{"compound": "amorphous Ga-Zn-O with Ga:Zn = 1:2", "system": "O atom (bonded to 1 Ga and 2 Zn at 1.82 to 1.92 Å), sample 7, generated by quenching, no defect introduced", "method": "r2SCAN", "remark": "such values missed their lab check; a learned potential made the glass", "¹⁷O quadrupole coupling C_Q (eQV_zz/h) [MHz]": 5.69, "asymmetry parameter η of the electric field gradient tensor": 0.24}
{"compound": "layered hexagonal (held flat) AlN with Mg on 16.7% of the cation sites and Ti on 16.7% of the cation sites", "system": "clamped to the wurtzite phase's (0001) plane at -2% biaxial strain, one quasi-random Al32Mg8Ti8N48 cell", "method": "HSE06 on r2SCAN+rVV10 geometries", "remark": "this method missed its lab check", "computed energy gap (counting any defect levels) [eV]": 1.52}
{"compound": "reaction Ir(cod)(Cp)* + O* → Ir(cyclo[CCHCHCHCH])(cod)* + OH* on Ir(211) precovered with 7.7 O per nm²", "system": "1.82 nm² cell, cod: 1,5-cyclooctadiene", "method": "harmonic transition-state theory on r2SCAN+rVV10//rev-vdW-DF2", "remark": "the same calculation in rev-vdW-DF2 missed its lab check on clean surfaces' barriers; the barrier may be too low, as DFT didn't follow the whole path; may be too fast, as any rise to the separated fragments isn't counted", "log10 of the forward reaction rate per site in s⁻¹ at unit coverages and 200 °C": 5.9, "log10 of the forward reaction rate per site in s⁻¹ at unit coverages and 300 °C": 7.2, "log10 of the forward reaction rate per site in s⁻¹ at unit coverages and 400 °C": 8.0}
{"compound": "InAl3P4", "space_group": "P-43m", "system": "Ru on Al's site, an ordered alloy", "method": "DD-RSH-CAM", "dNN(Ru–P) at q = +1 [Å]": 2.27, "off-center distance of the Ru dopant, charge state +1 [Å]": 0.01, "dNN(Ru–P) at q = 0 [Å]": 2.31, "off-center distance of the Ru dopant, charge state 0 [Å]": 0.04, "dNN(Ru–P) at q = -1 [Å]": 2.35, "off-center distance of the Ru dopant, charge state -1 [Å]": 0.00}
{"compound": "clean (100) facet of MgO", "system": "etch step CCl4(g) → CCl3 (on 2 Mg) + Cl (on 2 Mg), where the CCl3 is held only through its Cl, with no bond from its C to the surface (CCl4 breaking its C-Cl bond), A_cell = 1.41 nm²", "method": "r2SCAN+rVV10", "remark": "a far lower form of the product probably exists", "out-of-plane dipole change per cell with the reaction products still adsorbed (relative to the surface before reaction, positive outwards) [e Å]": -0.22}
{"compound": "reconstructed F-terminated amorphous SiO2", "system": "one impact of a neutral 25 eV Ar atom, normal incidence, aim point 0.1 Å from the highest-lying Si, line–atom distances 0.89 Å (F, 0.8 Å above top) and 0.10 Å (Si, 0.4 Å below top), 0 K slab, depth = distance below the highest host atom, negative when above", "method": "r2SCAN molecular dynamics", "remark": "one trajectory, not a mean; a learned potential made the glass", "instantaneous projectile kinetic energy (t = 1.2 fs) [eV]": 25.01, "instantaneous projectile kinetic energy (t = 7.1 fs) [eV]": 24.89, "instantaneous projectile kinetic energy (t = 13.1 fs) [eV]": 23.40, "instantaneous projectile kinetic energy (t = 19.5 fs) [eV]": 15.96, "instantaneous projectile kinetic energy (t = 21 fs) [eV]": 13.92, "instantaneous projectile kinetic energy (t = 28.3 fs) [eV]": 8.32}
{"compound": "wurtzite AlN", "space_group": "P6_3mc, #186", "system": "hafnium–boron defect pair (Hf_Al–B_Al), ground-state configuration in each charge state", "method": "r2SCAN", "remark": "not checked against measurements", "minimum principal component of the elastic dipole tensor, charge state +1, Fermi level at the valence band maximum (positive for expansion) [eV]": -5.6, "intermediate principal value of the force dipole tensor (elastic dipole, positive for dilation of the crystal) in the +1 charge state, EF at the valence band top [eV]": -3.8, "P1 in the +1 charge state for EF = Ev (elastic dipole principal values ordered P1 ≥ P2 ≥ P3, positive for dilatation of the crystal) [eV]": -0.2}
{"compound": "(0001) face of β-Si3N4 bearing 6.0 OH and 6.0 NH per 100 Å²", "system": "reaction O-H* + AlMe3 → O-AlMe2* + CH4 (first ligand exchange), A_cell = 1.50 nm²", "method": "r2SCAN+rVV10", "remark": "one edge is a state of the slab's back", "slab LUMO energy relative to vacuum after the reaction step (any gaseous product removed) [eV]": -1.53}
{"compound": "monoclinic Ga2O3", "system": "oxygen–hydrogen defect pair (O_i–H_i), total magnetic moment 1 μB for q = +2 and 0 μB for q = +1", "method": "r2SCAN", "remark": "the pair isn't bound at some charges; such energies were too low in their lab check", "vertical luminescence energy for conduction-band electron capture, initial defect charge +2 [eV]": 1.42}
{"compound": "O vacancy with added F near the amorphous ZrO2/amorphous Al2O3 interface", "system": "a-ZrO2 side of interface 1, d = 0.6 Å", "method": "HISS", "remark": "one site in one model; not checked against measurements", "E_bind of F (isolated-atom reference, positive = stable against loss of the atom), same charge +1 with and without the atom [eV]": 6.43, "binding energy Eb referenced to an isolated F atom, positive for a bound state, for the Fermi level at the conduction band minimum of amorphous ZrO2 [eV]": 5.23}
{"compound": "reaction CoCp(CO)2(g) + 5 O2(g) → Co(s) + 5 CO2(g) + 2 CO(g) + 5/2 H2(g)", "method": "ωB97M(2) with measured sublimation enthalpies", "remark": "the same calculation in ωB97M-V missed its lab check", "enthalpy of reaction at 298 K [eV]": -18.47}
{"compound": "pristine Pd(111)", "system": "C atom (bonded to H and 2 C, and to Pd of the surface; one of 3 alike) of intact adsorbed pyridine, coverage 0.95 × 10¹⁴ cm⁻²", "method": "r2SCAN on r2SCAN+rVV10 geometries", "net Bader charge of the carbon atom in the ground state [e]": -0.03, "QTAIM charge of C in the presence of the core hole, including the hole's charge [e]": -1.18, "increase in the adsorbate's Bader electron population with the core hole (an overestimate of the charge transfer)": 0.85}
{"compound": "zinc-blende ZnSe", "system": "nitrogen at the selenium position, -1 charge state, 1 × 10²⁰ defects per cm³, excluding phonon scattering by free carriers", "method": "PBEsol (partly with r2SCAN force constants) + T-matrix and Boltzmann transport", "remark": "the same calculation in r2SCAN missed its lab check on dopants that give free carriers; the defect's scattering is probably a little low", "lattice thermal conductivity κL at 200 K [W/(m K)]": 22.3, "lattice thermal conductivity κL at 400 K [W/(m K)]": 11.0, "lattice thermal conductivity κL at 600 K [W/(m K)]": 7.02}
{"compound": "orthorhombic Hf0.5Zr0.5O2 between TiN(111) electrodes", "system": "O atom (bonded to 2 Hf at 2.06 to 2.11 Å and 1 Zr at 2.07 Å; 2.4 Å from the defect's centre; 3.6 Å into the orthorhombic Hf0.5Zr0.5O2 from the electrode's outer plane that the polarization points away from) at F on O's site (1.4 Å outside the electrode's outer plane that the polarization points away from) in a stack", "method": "LAK ΔSCF on r2SCAN geometries", "remark": "atoms' shifts narrowly missed their lab check; one small model of the interface; atoms move off their sites; the stack's own moments are left out; the oxide's binding energies are probably too high", "O 1s BE (vs. EF, calibrated to one measured line) [eV]": 531.15}
{"compound": "rutile TiO2", "space_group": "P42/mnm", "system": "Au on Ti's site, net spin 1 μB at charge 0 and 0 μB at charge -1, in a metastable form at charge 0 and -1", "method": "HSE06", "remark": "one charge is never the lowest (negative U); depends on the cell's size; a lower state was found", "ΔQ (0/-1) [amu^½ Å]": 1.63, "maximum atomic displacement between charge states 0 and -1 [Å]": 0.14}
{"compound": "amorphous Ga-Zn-O with Ga:Zn = 1:1", "system": "Zn atom (bonded to 4 O; 3.61 Å from the defect) at an O vacancy (charge 0; the missing O was bonded to 1 Ga and 2 Zn; nearest metals Ga at 1.5 Å, Zn at 1.6 Å, Zn at 1.7 Å, Zn at 3.5 Å and Zn at 3.6 Å)", "method": "LAK on r2SCAN geometries", "remark": "such values missed their lab check; a learned potential made the glass", "⁶⁷Zn quadrupolar coupling constant C_Q [MHz]": 23.9}
{"compound": "rock salt AlN with Ca on 12.5% of the cation sites and Sn on 12.5% of the cation sites", "system": "stress-free, one quasi-random Al36Ca6Sn6N48 cell", "method": "r2SCAN+rVV10", "remark": "this method missed its lab check", "total energy difference with respect to the wurtzite phase [meV per formula unit]": 343.1}
{"compound": "the aqueous cleavage of the Si-N bond of SiF3-NHSi(NH2)3 (a cluster model of silicon nitride) by HF2⁻", "system": "3 further explicit waters, etchant at 1 mol/L, associative path", "method": "r2SCAN-D4/SMD//B3LYP-D4", "remark": "this method missed its lab check; the change with temperature is unreliable; another path, with a much lower barrier, may be taken instead; ωB97M-V's Si-N barriers are far below those from measured etch rates", "decadic logarithm of the Eyring–Polanyi rate per bond in s⁻¹ at 80 °C with etchant at 1 mol dm⁻³": 7.2}
{"compound": "hydrolytic cleavage of the silicon–oxygen bond of the SiO2 model compound Si(OH)2F-OSiH3 by H2O in an aqueous medium", "system": "model with 6 extra explicit waters, reacting associatively in pure water", "method": "PBE0-D3(BJ)/SMD//B3LYP-D4", "remark": "this method missed its lab check", "G(reactant complex) − G(separated reactants) at 25 °C [kJ/mol]": 2.8, "Gibbs energy of activation Δ‡G for TS1 measured from the isolated reactants (formation of the Si-O bond, 25 °C) [kJ/mol]": 39.3, "relative Gibbs energy of intermediate 1 (adduct, 25 °C, separated reactants = 0) [kJ/mol]": 30.7, "Gibbs free energy of the second intermediate (adduct) relative to the separated reactants at 25 °C [kJ/mol]": 42.3, "Gibbs energy of the third reaction intermediate (adduct) minus the summed Gibbs energies of the individual reactants at 25 °C [kJ/mol]": 46.1, "Gibbs free energy of the product complex relative to the separated reactants at 25 °C [kJ/mol]": 13.5}
{"compound": "SiH3 adsorbed on Si-terminated tetragonal MoSi2(112) precovered with 6.5 CH3 per nm²", "system": "slab cell with a surface area of 1.24 nm²", "method": "rev-vdW-DF2", "remark": "the surface itself rearranges; the layer has a lower arrangement that the search missed; may include a further rebuilding of the surface", "net Bader charge of the adsorbate [e]": -0.33, "change in surface work function after adsorption [eV]": 0.12, "highest adsorbate normal-mode frequency (harmonic approximation) [cm⁻¹]": 2032}
{"compound": "monoclinic ZrO2", "space_group": "P2_1/c, #14", "system": "carbon–aluminum defect pair (C_O–Al_Zr), charge +2, spin 1/2, on the O site with 3 Zr at a mean 2.09 Å, about C1 symmetry, nucleus: O with 1 C at 1.38 Å and 2 Zr at 2.13 to 2.19 Å, 1.38 Å from the atom with the most spin", "method": "r2SCAN on HSE06 geometries", "¹⁷O NQCC [MHz]": -6.67, "∫(ρ↑ − ρ↓) dV over the atom's Voronoi cell [electrons]": 0.067}
{"compound": "surface reaction MoO2Cl2(ads) + Al(ads) → MoO2Cl(ads) + AlCl(ads) on Mo(321) bearing 5.4 preadsorbed Al per nm²", "system": "slab cell with a surface area of 1.11 nm²", "method": "rev-vdW-DF2", "remark": "this method missed its lab check on clean surfaces' barriers; it may split as it lands", "ΔE‡ from the separately adsorbed reactants [eV]": 0.41}
{"compound": "a single Zr adatom on Al(100)", "method": "PBEsol", "remark": "the same calculation in r2SCAN+rVV10 missed its lab check on metal adatoms", "adsorption energy referenced to the isolated gas-phase atom (negative if bound) [eV]": -5.384}
{"compound": "SiHF3(ads) → SiF3(ads) + H(ads) on clean Si-terminated ZrSi2(021), axes c < a < b", "method": "harmonic transition-state theory on rev-vdW-DF2", "remark": "this method missed its lab check on barriers", "log₁₀ of the forward rate constant kf (s⁻¹) at 200 °C": 10.6, "log₁₀ of the forward rate constant kf (s⁻¹) at 300 °C": 10.8, "log₁₀ of the forward rate constant kf (s⁻¹) at 400 °C": 11.0, "log10 of the reverse rate coefficient in s⁻¹ per surface site at 300 °C, for unit coverages of the reacting species": 1.6, "common logarithm of the reaction probability per molecule striking the surface from the gas at 300 °C": -2.8}